DFT results

* EuAg5 (space group P6/mmm, no. 191), (10-10) face, outermost layer EuAg, subsurface Ag: r²SCAN work function 3.1 eV
* Y11Sn10 (space group I4/mmm, no. 139), (110) face, outermost layer 2 Sn, subsurface YSn2: r²SCAN work function 4.0 eV
* La5Sn3 (space group P63/mcm, no. 193), (10-10) face, outermost layer La, subsurface La and Sn: r²SCAN work function 2.8 eV
* YbGa2Al2 (space group I4/mmm, no. 139), (001) face, outermost layer half a plane of Al, subsurface Ga: r²SCAN work function 4.0 eV